LDA run on fluorite-type PtSn2 in Fm-3m finished: bulk modulus = 114 GPa
PET-MAD-S 1.6 (machine-learned potential) run on Ga3Al3NAs5 in Pm finished: bulk modulus = 76 GPa
PBE+SOC run on wurtzite CdTe finished: bulk modulus = 35 GPa; vs measured: CdTe (F-43m): bulk modulus = 43.7 GPa
MACE-MPA-0+D3(BJ) (machine-learned potential) run on In2AlGaS6 in Cm finished: bulk modulus = 61 GPa